Simulation summary

With LDA, we obtain for the (11-20) surface of KZnP [P63/mmc] (4.0 Å film) a surface energy of 0.66 J/m².

With PET-OMAD-S (machine-learned potential), we obtain for CuSn4 [Ccce] a volume of 23.3 Å³ per atom.

With r2SCAN, we obtain for the point defect Sb_V (12-fold site) in V₃B₂ [P4/mbm] (1 in every 18 substituted) a density of states within about 0.4 eV of the Fermi level of 0.360 states/eV per atom.

Calculations on the neutral point defect Mo_Nb in TiNbMo₂ [Fm-3m] (supercell of 32 atoms) with PBEsol yield a density of states within about 0.4 eV of the Fermi level of 1.082 states/eV per atom.

Calculations on the (010) Cu₂GeO₃ surface [Cc] (5.3 Å slab) with PBEsol yield an ionization potential of 6.22 eV.

Calculations on AuAlClBr₃ [P1] with LDA yield a mean electron effective mass of 0.44 electron masses.

With MS0, we obtain for the neutral point defect Vac_Ba in Ba₂TlNbO₆ [R-3] (supercell of 40 atoms) a net spin moment of the cell of 2 μB and a largest spin moment on one atom of 0.121 μB.

Calculations on In₆Te₂SeS₁₂ [I4/m] with LDA (remark: doubtful: it includes the strain energy of another functional's geometry) yield an energy of mixing from In2TeS4 and In2SeS4 in the I4/m structure of 1.699 meV/atom.

With optB88-vdW, we obtain for BaPd₂Ge [R-3m] a density of states within about 0.2 eV of the Fermi level of 0.603 states/eV per atom and a mean Fermi velocity of 5.590 10⁵ m/s.

With MACE-MPA-0 (machine-learned potential), we obtain for the point defect Co_Zn in ZrZnInAl [Pmmm] (1 in every 8 substituted) a substitution energy of 0.35 eV.

With r²SCAN+SOC, we obtain for Ba₂AuSi [R3m] (remark: doubtful: it includes the strain energy of another functional's geometry) a formation energy of -0.60 eV per atom.

With r2SCAN, we obtain for the point defect Mn_Co in FeCoNiAl [F-43m] (1 in every 8 substituted) a density of states within about 0.4 eV of the Fermi level of 0.526 states/eV per atom, a spin polarisation near the Fermi level of -42.95 % and a largest spin moment on one atom of 3.156 μB.

Calculations on Zr₄VN₄ [I4/m] with MS-PBEl yield a density of states within about 0.2 eV of the Fermi level of 0.376 states/eV per atom.

With rev-vdW-DF2, we obtain for a two-dimensional structure of WMoSSe₃ [P2₁/m] (number of layers: 1) (remark: doubtful) an electron affinity of 4.11 eV.

With r²SCAN+SOC, we obtain for a neutral Zn vacancy in HfRhPtZn [I-4m2] (32-atom cell) a density of states within about 0.4 eV of the Fermi level of 0.314 states/eV per atom.

With PBEsol, we obtain for Sn₅GeSe₆ [C2/m] a formation energy of -0.40 eV per atom.